Computed values

At the r2SCAN meta-GGA level, a Ga atom (bonded to 4 O at 1.81 to 1.88 Å) in a-In-Ga-O (cation ratio In:Ga = 1:5) (defect-free, quenched sample 3) (remark: such values missed their lab check; a learned potential made the glass; the sign means little, as η is near 1) shows a ⁷¹Ga NMR quadrupolar coupling parameter C_Q of -15.4 MHz and a η (EFG) of 0.92.
At the HSE06 on r2SCAN geometries level, a Ga atom (bonded to 4 O; 3.09 Å from the defect) at interstitial H (charge +1; as a hydroxyl; nearest metals Ga at 2.3 Å, Zn at 2.5 Å, Zn at 2.5 Å, Ga at 2.9 Å and Ga at 3.1 Å) in a-Ga-Zn-O (cation ratio Ga:Zn = 2:1) (remark: such values missed their lab check; a learned potential made the glass) shows a ⁷¹Ga NMR quadrupolar coupling parameter C_Q of 19.4 MHz.
According to HSE06 on r2SCAN geometries, a Ga atom (bonded to 5 O; 2.55 Å from the defect) at interstitial H (charge +1; as a hydroxyl; nearest metals Zn at 2.5 Å, Ga at 2.5 Å, Ga at 2.6 Å, Zn at 2.6 Å and Ga at 2.7 Å) in amorphous phase of In-Ga-Zn-O with 1:4:1 cation stoichiometry (remark: such values missed their lab check; a learned potential made the glass) has a ⁷¹Ga NMR quadrupolar coupling parameter C_Q of -15.1 MHz.
According to HSE06 on r2SCAN geometries, a Ga atom (bonded to 5 O; 3.76 Å from the defect) at an O vacancy holding one H (charge -1; as H on metal; the missing O was bonded to 2 In and 1 Ga; nearest metals In at 1.9 Å, In at 1.9 Å, Ga at 1.9 Å, In at 3.3 Å and Ga at 3.5 Å) in amorphous In-Ga oxide (In:Ga = 1:2) (remark: such values missed their lab check; a learned potential made the glass; metals trap two of the electrons, and in HSE06 such forms are almost never as stable as charge +1) has a ⁷¹Ga NMR quadrupolar coupling parameter C_Q of 22.0 MHz.
According to HSE06 on r2SCAN geometries, a Ga atom (bonded to 4 O; to 5 O without the defect; 3.64 Å from the defect) at interstitial H (charge -1; as H on metal; nearest metals Ga at 1.6 Å, Ga at 2.5 Å, Ga at 3.0 Å, Ga at 3.2 Å and Ga at 3.3 Å) in amorphous Ga$_2$O$_3$ (remark: such values missed their lab check; a learned potential made the glass; usually not the lowest form at this charge; includes a lasting rearrangement of the glass; the sign means little, as η is near 1) has a ⁷¹Ga NMR quadrupolar coupling parameter C_Q of 9.3 MHz.
At the r2SCAN meta-GGA level, a Ga atom (bonded to 5 O at 1.83 to 2.06 Å) in amorphous phase of In-Ga-Zn-O with 2:3:1 cation stoichiometry (defect-free, quenched sample 6) (remark: such values missed their lab check; a learned potential made the glass) shows a ⁷¹Ga NMR quadrupolar coupling parameter C_Q of -7.0 MHz and a η (EFG) of 0.78.
At the HSE06 on r2SCAN geometries level, a Ga atom (bonded to 4 O; 3.10 Å from the defect) at an O vacancy (charge +2; the missing O was bonded to 3 Ga; nearest metals Ga at 1.9 Å, Ga at 2.8 Å, Ga at 2.9 Å, Ga at 3.1 Å and Ga at 3.6 Å) in a-Ga-Zn-O (cation ratio Ga:Zn = 5:1) (remark: such values missed their lab check; a learned potential made the glass; includes a lasting rearrangement of the glass; the sign means little, as η is near 1) shows a ⁷¹Ga NMR quadrupolar coupling parameter C_Q of -28.1 MHz.
According to HSE06 on r2SCAN geometries, a Ga atom (bonded to 4 O; 3.88 Å from the defect) at an O vacancy (charge 0; the missing O was bonded to 1 In and 2 Ga; nearest metals Ga at 1.8 Å, In at 1.8 Å, Ga at 2.8 Å, Ga at 3.3 Å and Zn at 3.3 Å) in amorphous phase of In-Ga-Zn-O with 1:3:2 cation stoichiometry (remark: such values missed their lab check; a learned potential made the glass) has a ⁷¹Ga NMR quadrupolar coupling parameter C_Q of 20.8 MHz.
At the HSE06 on r2SCAN geometries level, a Ga atom (bonded to 4 O at 1.84 to 1.94 Å) in amorphous In-Ga-Zn oxide (In:Ga:Zn = 3:2:1) (defect-free, quenched sample 3) (remark: such values missed their lab check; a learned potential made the glass) shows a ⁷¹Ga NMR quadrupolar coupling parameter C_Q of 13.8 MHz.
At the r2SCAN meta-GGA level, a Ga atom (bonded to 4 O; 3.41 Å from the defect) at interstitial H (charge +1; as a hydroxyl; nearest metals Zn at 2.6 Å, In at 2.6 Å, In at 2.7 Å, Zn at 2.9 Å and Ga at 3.2 Å) in a-InGaZnO$_4$ obtained at a quenching rate of 270 K ps⁻¹ (remark: such values missed their lab check; a learned potential made the glass; includes a lasting rearrangement of the glass) shows a ⁷¹Ga NMR quadrupolar coupling parameter C_Q of 12.1 MHz and a η (EFG) of 0.76.
According to r2SCAN meta-GGA, a Ga atom (with a share of the trapped electrons; neighbours O at 1.84, 1.89 and 1.91 Å; nearest metal In at 2.85 Å; 1.7 Å from the defect) at an O vacancy (charge 0; the missing O was bonded to 1 In, 1 Ga and 1 Zn; nearest metals Ga at 1.7 Å, In at 1.8 Å, Zn at 1.9 Å, Ga at 3.7 Å and In at 4.0 Å) in amorphous phase of In-Ga-Zn-O with 1:2:1 cation stoichiometry (remark: such values missed their lab check; a learned potential made the glass) has a ⁷¹Ga NMR quadrupolar coupling parameter C_Q of -15.3 MHz and a η (EFG) of 0.29.
According to r2SCAN meta-GGA, a Ga atom (bonded to 4 O at 1.80 to 1.91 Å) in amorphous Ga-Zn oxide (Ga:Zn = 1:1) (defect-free, quenched sample 8) (remark: such values missed their lab check; a learned potential made the glass) has a ⁷¹Ga NMR quadrupolar coupling parameter C_Q of 17.8 MHz and a η (EFG) of 0.47.